First-principles data

ordered Sc₀.₁₂₅Al₀.₈₇₅N (Cm), interstitial Mn (Mnᵢ), an ordered alloy by DD-RSH-CAM → nearest-neighbor Mn-N distance (charge state +4) 1.82 Å, nearest-neighbor Mn-N distance (charge state +3) 1.84 Å, nearest-neighbor Mn-N distance (charge state +2) 2.00 Å, nearest-neighbor Mn-N distance (charge state -1) 1.92 Å
cubic BN, substitutional Mn on the B site (Mn_B) by hybrid DFT (HSE06) → nearest-neighbor Mn-N distance (charge state -1) 1.84 Å, displacement of Mn from the lattice site in charge state -1 0.00 Å